Computed values

crystal; space group; system; functional; remark; highest-frequency Γ mode without LO–TO splitting [cm^-1]
aluminum monoxycarbide (Al2CO); #115; +1% biaxial strain in the (001) plane; DFT (PBEsol); without LO-TO splitting; 794
Sr3Ag2Cu2P4; P-3m1; -; PET-OMat-S (machine-learned potential); without LO-TO splitting; 310
SrB2PtO6; #148; +3% biaxial strain in the (11-20) plane, other dimensions held; DFT (PBEsol); without LO-TO splitting; 1228
HgZn4Te5; #156; -; DFT (PBEsol); without LO-TO splitting; 199
W3VSi4; Pmmm; -; PET-OMat-S (machine-learned potential); without LO-TO splitting; 400
silver aluminum sulfide (AgAlS2); #156; +1% biaxial strain in the (10-10) plane, other dimensions held; PET-OMAD-S (machine-learned potential); without LO-TO splitting; 433
Sn2Ge3C; P3m1; -; r2SCAN meta-GGA; without LO-TO splitting; 597
VAl2W3; #123; -; HSE06 hybrid DFT; without LO-TO splitting; 360